Sr3SiO5 [I4/mcm]
functional: DFT-r2SCAN
formation enthalpy: -3.21 eV atom⁻¹

RbNbB2O6 [Pmn21], electrons
functional: HSE06 with spin–orbit coupling
absolute Seebeck coefficient S(T = 300 K) at doping level N = 1e+18 cm⁻³: -524 μV/K
absolute Seebeck coefficient S(T = 300 K) at doping level N = 1e+19 cm⁻³: -329 μV/K
absolute Seebeck coefficient S(T = 300 K) at doping level N = 1e+20 cm⁻³: -158 μV/K
absolute Seebeck coefficient S(T = 300 K) at doping level N = 1e+21 cm⁻³: -60 μV/K

orthorhombic GeS [Pnma], at 600 K
functional: r²SCAN+rVV10
median group velocity of heat-carrying phonons along the direction of highest thermal conductivity: 1.9 km/s
median phonon lifetime (heat-carrying modes, κ_max direction): 4.4 ps

Ba2ZnS3 [Pnma], temperature: 300 K
functional: r²SCAN+rVV10
phonon thermal conductivity: 2.0 W/m-K
lattice thermal conductivity κ_l in the absence of isotopic disorder: 2.0 W/m-K
phonon thermal conductivity for a grain size of 100 nm: 1.4 W/m-K
thermal diffusivity α (lattice only): 1.4 mm²/s
constant-volume heat capacity: 1.48 MJ/(m³ K)
mode-heat-capacity-weighted average anharmonic linewidth as a percentage of frequency: 2.1